First-principles data

With SCAN+rVV10, we obtain for ZnO2 in Pa-3 a mean atomic volume of 9.5 Å³/atom.
With DFT-HSE06, we obtain for Cu2Mg2Ba in Fmmm, orthorhombic a mean atomic volume of 24.5 Å³/atom.
Calculations on TaNaN2 in I-42d, tetragonal with DFT-PBEsol yield a mean atomic volume of 15.5 Å³/atom.
With AM05, we obtain for Ni2IrMgC in P4/mmm, tetragonal a mean atomic volume of 11.6 Å³/atom.